With DFT-r2SCAN, we obtain for InGeF7 (P21) a refractive index with the optical electric field at polar angle 83° from the z-axis and azimuthal angle 0° from the x-axis of 1.513, a refractive index with the optical electric field at polar angle 7° from the z-axis and azimuthal angle 180° from the x-axis of 1.519 and a n_b of 1.523.
With DFT-r2SCAN, we obtain for rhombohedral AgTaWO6 (silver tantalum tungsten oxide) (R3) an ordinary refractive index of 2.422 and a refractive index for polarisation parallel to the c-axis of 2.327.
Calculations on orthorhombic SSeSi (Ima2) with r2SCAN and r2SCAN+rVV10 yield a refractive index for light polarized along the a axis of 2.316, a n_b of 1.928 and a refractive index for polarisation parallel to the c-axis of 1.972.
Calculations on tetragonal AgCdCuS4Si (I-4) with DFT-r2SCAN yield an ordinary refractive index of 2.544 and a refractive index for polarisation parallel to the c-axis of 2.536.
With DFT-r2SCAN, we obtain for monoclinic AlAs2LiO7 (C2) a n_b of 1.746, a refractive index with the optical electric field at polar angle 23° from the z-axis and azimuthal angle 0° from the x-axis of 1.747 and a refractive index with the optical electric field at polar angle 67° from the z-axis and azimuthal angle 180° from the x-axis of 1.768.
Calculations on tetragonal MgAl2Te4 (magnesium aluminum telluride) (I-42m) with DFT-r2SCAN yield an ordinary refractive index of 2.554 and a refractive index for polarisation parallel to the c-axis of 2.478.
With DFT-r2SCAN, we obtain for SnSiSe4 (P-42c) an ordinary refractive index of 2.618 and a refractive index for polarisation parallel to the c-axis of 2.653.
Calculations on monoclinic C10H10LiNO3 (C2) with DFT-r2SCAN yield a refractive index with the optical electric field at polar angle 48° from the z-axis and azimuthal angle 180° from the x-axis of 1.564, a n_b of 1.741 and a refractive index with the optical electric field at polar angle 42° from the z-axis and azimuthal angle 0° from the x-axis of 1.799.
With DFT-r2SCAN, we obtain for monoclinic Ca3Si2O6(OH)2·2H2O (Cc) a refractive index with the optical electric field at polar angle 66° from the z-axis and azimuthal angle 0° from the x-axis of 1.635, a n_b of 1.639 and a refractive index with the optical electric field at polar angle 24° from the z-axis and azimuthal angle 180° from the x-axis of 1.652. Measurements on it find a refractive index of 1.62 (afwillite, at 589 nm).
With DFT-r2SCAN, we obtain for orthorhombic RbAs (rubidium arsenide) (P2_12_12_1) a refractive index for light polarized along the a axis of 3.045, a n_b of 2.242 and a refractive index for polarisation parallel to the c-axis of 2.233.
Calculations on monoclinic HfTiS6 (hafnium titanium sulfide) (Pm) with DFT-r2SCAN yield a n (E ∥ z) of 2.415, a refractive index for light polarized along the a axis of 2.915 and a n_b of 3.177.